Simulation summary

r²SCAN predicts that TcNbN in P4/nmm has a bulk modulus of 316 GPa.

a learned potential, harmonic, on a structure that the potential relaxed and DFT didn't predicts that ZnO$_3$H$_4$ in P1 has a lowest optical phonon at Γ (negative if imaginary) by a learned potential of 59 cm⁻¹, a highest phonon at Γ without the LO shift by a learned potential of 3813 cm⁻¹, a lowest phonon among the waves that double the cell (negative if imaginary) by a learned potential of 34 cm⁻¹, a top of the phonon spectrum by a learned potential of 3816 cm⁻¹, a mean phonon frequency by a learned potential of 1034 cm⁻¹ and a ratio of the lowest phonon gap's upper edge to its lower (1 if there is no gap) by a learned potential of 1.08.

r²SCAN gives Sc$_3$O$_2$S$_2$ in R$\bar{3}$m a theoretical band gap of 0.00 eV.

HSE gives Be5PoTe4 in R3m a theoretical least direct gap of 3.41 eV.